An Ar interstitial defect in diamond cubic Si (Fd-3m) (at the global minimum of its migration energy profile) was studied in DFT-HSE06 (remark: a rival form or path lies close; the same calculation in r2SCAN missed its lab check), where its isotropic elastic dipole in charge state 0 (positive for lattice expansion) equals 14.7 eV. A Hf substitutional on Mg in B1 MgO (most stable geometry for each charge state) was studied in DFT-r2SCAN (remark: not checked against measurements), where its one third of the trace of the isotropic elastic dipole tensor, Tr(P)/3, in the +2 charge state with the Fermi energy at the valence-band edge (positive if the defect expands the lattice) equals 10.3 eV. Within DFT-HSE06, Na on C's site in C (Fd-3m) (in its lowest form at each charge) (remark: the spin is unsure) is found to have a one third of the trace of the isotropic elastic dipole tensor, Tr(P)/3, in the +1 charge state with the Fermi energy at the valence-band edge (positive if the defect expands the lattice) of 30.6 eV.